At the r²SCAN level, ordered Mg0.75Cd0.25O (space group Cmmm, #65) shows a lattice parameter a of 6.186 Å, a unit-cell edge length b of 8.718 Å, a lattice constant c of 3.068 Å, a density of 5.004 g cm⁻³, a mean distance to the closest neighbouring atom of 2.131 Å and a shortest center-to-vertex distance in the Cd coordination polyhedron of 2.270 Å.